With DFT-PBEsol, we obtain for molybdenum phosphide (P-6m2) (WC-type structure, in tension along [0001], other stresses relaxed) (remark: not checked against measurements; in r2SCAN an instability sets in before the peak) an engineering tensile strain at the peak stress of 37.5 %.

Calculations on BeTe (F-43m) (in tension along [110], other stresses relaxed) with RPBE (remark: not checked against measurements) yield an engineering tensile strain at the peak stress of 25 %.